First-principles data

According to BEEF-vdW on rev-vdW-DF2 geometries, an ordered monolayer of the phosphonic acid C11H25O4P (R-PO(OH)2 → RPO3H* + H*, R = 11-hydroxyundecyl, H* on a surface anion) on bare wurtzite ZnO(10-10) (2.39 molecules per nm², 2 per cell) (remark: this kind of calculation missed its lab check; such changes were mostly too negative; protons moved, so the layer isn't quite the equation's product) has a work function shift ΔΦ on coating (vacuum-level step, excluding band bending) of 0.37 eV. At the rev-vdW-DF2 level, an ordered monolayer of the carboxylic acid C7HF5O2 (R-COOH → RCOO* + ½ H2, R = pentafluorophenyl) on bare Ir(111) substrate (3.93 molecules/nm², 2 per cell) (remark: this kind of calculation missed its lab check; such changes were mostly too negative) shows a work function difference (coated minus uncoated) of -0.44 eV. According to rev-vdW-DF2, an ordered monolayer of the alcohol C8H18O (R-OH → RO* + H*, R = octyl, H* on a surface anion) on clean rutile GeO2 (110) surface (3.74 molecules/nm², 2 per cell) (remark: this kind of calculation missed its lab check; sensitive to the slab's thickness; such changes were mostly too negative; protons moved, so the layer isn't quite the equation's product) has a work function shift ΔΦ on coating (vacuum-level step, excluding band bending) of -2.32 eV. At the r²SCAN+rVV10 on rev-vdW-DF2 geometries level, an ordered monolayer of C6H6O (R-OH → RO* + ½ H2, R = phenyl) on bare Au(111) substrate (4.58 molecules/nm², 2 per cell) (remark: this kind of calculation missed its lab check; such changes were mostly too negative; without the herringbone reconstruction) shows a work function difference (coated minus uncoated) of -0.47 eV. At the rev-vdW-DF2 level, an ordered monolayer of the sulfonic acid C12H26O3S (R-SO3H → RSO3* + ½ H2, R = dodecyl) on bare Ta(110) (3.72 molecules per nm², 2 per cell) (remark: this kind of calculation missed its lab check; such changes were mostly too negative) shows a work function difference (coated minus uncoated) of -2.74 eV. According to rev-vdW-DF2, an ordered monolayer of the amine C18H39N (R-NH2 → RNH2*, R = octadecyl) on clean ZrN(100) surface (3.18 molecules/nm², 1 per cell) (remark: this kind of calculation missed its lab check; such changes were mostly too negative; its size may be too small, as electrons can leak through the layer) has a work function difference (coated minus uncoated) of -1.08 eV. According to optB88-vdW on rev-vdW-DF2 geometries, an ordered monolayer of the thiol C18H38S (R-SH → RS* + ½ H2, R = octadecyl) on bare Al(111) substrate (4.15 molecules/nm², 2 per cell) (remark: this kind of calculation missed its lab check; such changes were mostly too negative; noisy by about 0.05 eV; a thicker slab binds a little more weakly) has a work function difference (coated minus uncoated) of -0.90 eV. At the rev-vdW-DF2 level, an ordered monolayer of the sulfonic acid C18H38O3S (R-SO3H → RSO3* + ½ H2, R = octadecyl) on clean TiN(100) surface (3.2 molecules/nm², 2 per cell) (remark: this kind of calculation missed its lab check; such changes were mostly too negative) shows a work function difference (coated minus uncoated) of 0.53 eV. According to BEEF-vdW on rev-vdW-DF2 geometries, an ordered monolayer of the carboxylic acid C13H26O2 (R-COOH → RCOO* + ½ H2, R = dodecyl) on bare Re(0001) substrate (5.08 molecules/nm², 1 per cell) (remark: this kind of calculation missed its lab check; such changes were mostly too negative) has a work function difference (coated minus uncoated) of -1.75 eV. At the r²SCAN+rVV10 on rev-vdW-DF2 geometries level, an ordered monolayer of the thiol C7H8S (R-SH → RS* + H*, R = benzyl, H* on a surface anion) on clean GaN(10-10) surface (2.43 molecules/nm², 2 per cell) (remark: this kind of calculation missed its lab check; such changes were mostly too negative) shows a work function shift ΔΦ on coating (vacuum-level step, excluding band bending) of -0.29 eV. At the rev-vdW-DF2 level, an ordered monolayer of the thiol C12H26S (R-SH → RS* + H*, R = dodecyl, H* on a surface anion) on bare tetragonal SrTiO3(001), SrO-ended (4.95 molecules/nm², 3 per cell) (remark: this kind of calculation missed its lab check; such changes were mostly too negative; protons moved, so the layer isn't quite the equation's product) shows a work function shift ΔΦ on coating (vacuum-level step, excluding band bending) of 1.92 eV. At the optB88-vdW on rev-vdW-DF2 geometries level, an ordered monolayer of the alcohol C12H26O (R-OH → RO* + ½ H2, R = dodecyl) on clean RuAl(110) surface (3.99 molecules/nm², 1 per cell) (remark: this kind of calculation missed its lab check; r2SCAN+rVV10's magnetism here may be an artefact; such changes were mostly too negative; noisy by about 0.05 eV) shows a work function difference (coated minus uncoated) of -1.91 eV. According to optB88-vdW on rev-vdW-DF2 geometries, an ordered monolayer of the thiol C12H23F3S (R-SH → RS* + ½ H2, R = 12,12,12-trifluorododecyl) on bare Ni(111) (3.21 molecules per nm², 1 per cell) (remark: this kind of calculation missed its lab check; such changes were mostly too negative; noisy by about 0.05 eV) has a work function difference (coated minus uncoated) of -0.97 eV. According to r²SCAN+rVV10 on rev-vdW-DF2 geometries, an ordered monolayer of the phosphonic acid C12H24F3O3P (R-PO(OH)2 → RPO3H* + ½ H2, R = 12,12,12-trifluorododecyl) on bare Rh(111) substrate (4.6 molecules/nm², 2 per cell) (remark: this kind of calculation missed its lab check; such changes were mostly too negative) has a work function difference (coated minus uncoated) of -0.08 eV. At the rev-vdW-DF2 level, an ordered monolayer of the phosphonic acid C10H6F17O3P (R-PO(OH)2 → RPO3* + H2, R = 1H,1H,2H,2H-perfluorodecyl) on bare NiAl(110) (2.47 molecules per nm², 2 per cell) (remark: this kind of calculation missed its lab check; such changes were mostly too negative) shows a work function difference (coated minus uncoated) of -0.19 eV. According to BEEF-vdW on rev-vdW-DF2 geometries, an ordered monolayer of the carboxylic acid C12H25NO2 (R-COOH → RCOO* + H*, R = 11-aminoundecyl, H* on a surface anion) on clean Cu2O(111) surface (3.23 molecules/nm², 1 per cell) (remark: this kind of calculation missed its lab check; such changes were mostly too negative; a non-stoichiometric surface may be more stable; protons moved, so the layer isn't quite the equation's product; includes a rearrangement of the surface) has a work function shift ΔΦ on coating (vacuum-level step, excluding band bending) of -2.05 eV.